First-principles data

1. La$_{2}$Au$_{4}$Ga$_{3}$Sb in #115, neutral gallium interstitial (Ga$_{i}$), 30 atoms per supercell: DFT-PBEsol near-Fermi-level density of states (DOS, window half-width ≈ 0.4 eV) 0.454 states/eV per atom
2. Hf$_{6}$Zr$_{2}$N in #225, molybdenum on the hafnium site (Mo$_{Hf}$), substituted fraction x = 1/24: DFT-PBEsol near-Fermi-level density of states (DOS, window half-width ≈ 0.4 eV) 1.050 states/eV per atom
3. Ca$_{2}$Au$_{3}$Sn$_{2}$ in #12, neutral tin monovacancy (V$_{Sn}$) (13-fold site), 42 atoms per supercell: DFT-HSE06 near-Fermi-level density of states (DOS, window half-width ≈ 0.4 eV) 0.259 states/eV per atom
4. Zr2MoSi2 in P4/mbm: TPSS near-Fermi-level density of states (DOS, window half-width ≈ 0.4 eV) 0.403 states/eV per atom
5. Zr3CoPtNiAl3 in P3, neutral Co interstitial, 27-atom cell: optB88-vdW (remark: doubtful: the average over energy may be far from the value at the Fermi level itself, and can even change the other way) near-Fermi-level density of states (DOS, window half-width ≈ 0.4 eV) 0.573 states/eV per atom
6. B11 TiAg, nickel on the silver site (Ni$_{Ag}$), 25% Ni-doped: DFT-HSE06 near-Fermi-level density of states (DOS, window half-width ≈ 0.4 eV) 0.445 states/eV per atom
7. Au$_{5}$Cu in #189, silver on the gold site (Ag$_{Au}$) (next to 9 Au and 3 Cu), substituted fraction x = 1/30: DFT-r2SCAN near-Fermi-level density of states (DOS, window half-width ≈ 0.4 eV) 0.310 states/eV per atom
8. Ag$_{6}$Cu in #139, neutral nitrogen interstitial (N$_{i}$), 35 atoms per supercell: DFT-r2SCAN near-Fermi-level density of states (DOS, window half-width ≈ 0.4 eV) 0.269 states/eV per atom
9. Hf$_{6}$Ta$_{4}$Ga$_{5}$Ge in #12, near pair: DFT-HSE06 near-Fermi-level density of states (DOS, window half-width ≈ 0.4 eV) 0.295 states/eV per atom
10. Ni$_{4}$AuIn in #216, neutral nickel monovacancy (V$_{Ni}$), 24 atoms per supercell: DFT-PBEsol near-Fermi-level density of states (DOS, window half-width ≈ 0.4 eV) 1.068 states/eV per atom, maximum site-projected spin moment 0.227 μB
11. Sr$_{4}$Nb$_{3}$O$_{10}$ in #139, barium on the strontium site (Ba$_{Sr}$) (9-fold site), substituted fraction x = 1/8: DFT-r2SCAN near-Fermi-level density of states (DOS, window half-width ≈ 0.4 eV) 0.257 states/eV per atom
12. La$_{2}$Zn$_{4}$Al$_{3}$Si in #21: DFT-PBEsol near-Fermi-level density of states (DOS, window half-width ≈ 0.4 eV) 0.282 states/eV per atom
13. Mg$_{2}$VO$_{4}$ in #227, sodium on the magnesium site (Na$_{Mg}$), substituted fraction x = 1/8: MVS near-Fermi-level density of states (DOS, window half-width ≈ 0.4 eV) 0.359 states/eV per atom, near-E$_{F}$ spin polarization 99.38 %, total spin magnetic moment of the cell 3 μB, maximum site-projected spin moment 0.876 μB
14. La$_{3}$GaO in #123, neutral gallium monovacancy (V$_{Ga}$), 25 atoms per supercell: DFT (LDA) near-Fermi-level density of states (DOS, window half-width ≈ 0.4 eV) 0.858 states/eV per atom
15. Y3ZnN in Pnma, Cu substituting for Zn, 1 in 8: DFT-r2SCAN (remark: doubtful: the average over energy may be far from the value at the Fermi level itself, and can even change the other way) near-Fermi-level density of states (DOS, window half-width ≈ 0.4 eV) 0.372 states/eV per atom
16. Sr$_{2}$AuZn$_{3}$ in #69, gallium on the zinc site (Ga$_{Zn}$) (site 2 of 2), substituted fraction x = 1/18: DFT-r2SCAN near-Fermi-level density of states (DOS, window half-width ≈ 0.4 eV) 0.580 states/eV per atom